First-principles data

When a gain peak (mostly the symmetric C-H stretch of CH3 bonded to C) in the infrared difference spectrum (after less before, reacting groups only, field normal to the surface, 20 cm-1 line width) of the step O-H* + Hf(NEt2)4 → O-Hf(NEt2)3* + HNEt2 on α-cristobalite SiO2(101) with 4.9 single silanols per nm² (1.6 nm² cell) is calculated with r²SCAN+rVV10 (remark: not checked against measurements; the product may have lower forms), the IR intensity gain per cell, expressed as a single line of equal peak height is 37 km/mol. When a gain peak (mostly the C-H stretch of CH3 bonded to N; the highest in wavenumber of 4 such) in the infrared difference spectrum (after less before, reacting groups only, field normal to the surface, 20 cm-1 line width) of the step Ta(NMe2)5 → Ta(NMe2)4* + NMe2* on bare Ru(0001) surface (in-plane cell area of 1.0 nm²) is calculated with r²SCAN+rVV10 (remark: not checked against measurements; the product may have lower forms), the IR intensity gain per cell, expressed as a single line of equal peak height is 6.4 km/mol. We ran r²SCAN+rVV10 on a gain peak (mostly the antisymmetric C-H stretch of CH3 bonded to C) in the infrared difference spectrum (after less before, reacting groups only, field normal to the surface, 20 cm-1 line width) of the step EtSH → SEt* + H* (EtSH dissociates at a bond to H) on bare Co(0001) (0.8 nm² cell) (remark: not checked against measurements; the product may have lower forms) and found that its IR intensity gain per cell, expressed as a single line of equal peak height is 9.8 km/mol. When a gain peak (mostly the antisymmetric N-C stretch of CH3 bonded to N) in the infrared difference spectrum (after less before, reacting groups only, field normal to the surface, 20 cm-1 line width) of the step SiMe3(NMe2) → SiMe3* + NMe2* on clean InAs(110) (in-plane cell area of 1.6 nm²) is calculated with r²SCAN+rVV10 (remark: not checked against measurements; the product may have lower forms), the IR intensity gain per cell, expressed as a single line of equal peak height is 1.3 km/mol. We ran r²SCAN+rVV10 on a gain peak (mostly the C-C stretch of CH bonded to two C and Ru) in the infrared difference spectrum (after less before, reacting groups only, field normal to the surface, 20 cm-1 line width) of the step RuCp2 → Ru(C5H5)* + C5H5* on bare Ir(111) surface (in-plane cell area of 1.0 nm²) (remark: not checked against measurements; the product may have lower forms) and found that its IR intensity gain per cell, expressed as a single line of equal peak height is 5.1 km/mol. We ran r²SCAN+rVV10 on a gain peak (mostly the Si-H stretch of SiH bonded to three Si) in the infrared difference spectrum (after less before, reacting groups only, field normal to the surface, 20 cm-1 line width) of the step Cl* + H* → HCl(g) (at two top atoms that face each other across a trough (Ge-Cl and Ge-H)) on otherwise H-covered Si(110) (1.3 nm² cell) (remark: not checked against measurements; the product may have lower forms) and found that its IR intensity gain per cell, expressed as a single line of equal peak height is 9.2 km/mol. When a gain peak (mostly the antisymmetric deformation of CH3 bonded to N) in the infrared difference spectrum (after less before, reacting groups only, field normal to the surface, 20 cm-1 line width) of the step SiMe3(NMe2) → SiMe3* + NMe2* on bare W(110) surface (in-plane cell area of 1.1 nm²) is calculated with r²SCAN+rVV10 (remark: not checked against measurements; the product may have lower forms), the IR intensity gain per cell, expressed as a single line of equal peak height is 7.0 km/mol. We ran r²SCAN+rVV10 on a gain peak (mostly the O-H stretch of hydrogen-bonded OH bonded to two Hf) in the infrared difference spectrum (after less before, reacting groups only, field normal to the surface, 20 cm-1 line width) of the step O-H* + HfCp2Cl2 → O-Hf(C5H5)2Cl* + HCl on OH-covered monoclinic HfO₂(-111) (2.3 terminal OH nm⁻², 2.3 bridging OH nm⁻²) (in-plane cell area of 1.3 nm²) (remark: not checked against measurements; other bonds also changed, which the equation doesn't show; the product may have lower forms) and found that its IR intensity gain per cell, expressed as a single line of equal peak height is 73 km/mol. We ran r²SCAN+rVV10 on a gain peak (mostly the O-H stretch of weakly hydrogen-bonded OH bonded to Hf and two La) in the infrared difference spectrum (after less before, reacting groups only, field normal to the surface, 20 cm-1 line width) of the step O-HfCl3* + H2O → O-HfCl2(OH)* + HCl (earlier: HfCl4 binds at O-H and loses Cl as HCl) on La₂O₃(0001) (hexagonal, hydroxylated, 10.0 OH/nm²) (in-plane cell area of 1.2 nm²) (remark: not checked against measurements; one of several forms of this termination; the product may have lower forms) and found that its IR intensity gain per cell, expressed as a single line of equal peak height is 6.2 km/mol. When a gain peak (mostly the O-H stretch of weakly hydrogen-bonded OH bonded to Ge; the lower in wavenumber of 2 such) in the infrared difference spectrum (after less before, reacting groups only, field normal to the surface, 20 cm-1 line width) of the step O-H* + SiMe3(NMe2) → O-SiMe3* + HNMe2 on OH/H-terminated Ge(100)-(2×1) (one of each per dimer, all OH on the same side of the dimer row) (in-plane cell area of 1.3 nm²) is calculated with r²SCAN+rVV10 (remark: not checked against measurements; the product may have lower forms), the IR intensity gain per cell, expressed as a single line of equal peak height is 6.5 km/mol. We ran r²SCAN+rVV10 on a gain peak (mostly the antisymmetric deformation of CH3 bonded to N; the higher in wavenumber of 2 such) in the infrared difference spectrum (after less before, reacting groups only, field normal to the surface, 20 cm-1 line width) of the step Si-H* + Hf(NMe2)4 → Si-Hf(NMe2)3* + HNMe2 on H-terminated 4H-SiC(0001) (one H per surface Si atom) (in-plane cell area of 1.0 nm²) (remark: not checked against measurements; the product may have lower forms) and found that its IR intensity gain per cell, expressed as a single line of equal peak height is 1.3 km/mol. When a gain peak (mostly the symmetric C-H stretch of CH3 bonded to N; the higher in wavenumber of 2 such) in the infrared difference spectrum (after less before, reacting groups only, field normal to the surface, 20 cm-1 line width) of the step Hf(NMe2)4 → Hf(NMe2)3* + NMe2* on clean GaN(10-10) (in-plane cell area of 1.0 nm²) is calculated with r²SCAN+rVV10 (remark: not checked against measurements; the product may have lower forms), the IR intensity gain per cell, expressed as a single line of equal peak height is 50 km/mol. When a gain peak (mostly the symmetric C-H stretch of CH3 bonded to N) in the infrared difference spectrum (after less before, reacting groups only, field normal to the surface, 20 cm-1 line width) of the step O-H* + Hf(NMe2)4 → O-Hf(NMe2)3* + HNMe2 on β-Si₃N₄(0001) with 6.0 OH/nm² and 6.0 NH/nm² (in-plane cell area of 1.5 nm²) is calculated with r²SCAN+rVV10 (remark: not checked against measurements; the product may have lower forms), the IR intensity gain per cell, expressed as a single line of equal peak height is 71 km/mol.